GaAl₂Lu₂N₅ [R3̄m], -3.6% uniaxial strain along [1-100]
functional: GGA-PBEsol
remark: without LO-TO splitting
maximum zone-center phonon frequency (no LO-TO splitting): 727 1/cm

α-PbO [P4/nmm], -1.5% uniaxial strain along [001]
functional: r2SCAN+rVV10
remark: without LO-TO splitting
maximum zone-center phonon frequency (no LO-TO splitting): 416 1/cm